Simulation summary

[ωB97M-V/SMD//B3LYP-D4 with no outer waters] aqueous [Ba(C2H4NO2)(H2O)8]⁺ ion, distorted tricapped trigonal prismatic, singlet, ligand bound by 1 carboxyl O; ligand, in any protonation state: glycinate: Wiberg bond order of the Ba–O(carboxyl) bond = 0.04, minimum barium–water Wiberg bond index = 0.03, greatest Ba–Ow Wiberg index among the water ligands = 0.04